Q: What does r²SCAN+rVV10 give for monolayer MoS2, after replacing 0.7 S per nm² by 2 O each (1.40 nm² cell) (remark: from a provisional projection)?
A: The ⟨ICOHP⟩ of O–Mo bonds, added O bound to 3 Mo is -3.74 eV and the mean ICOBI per O–Mo bond, added O with 3 Mo neighbours is 0.56.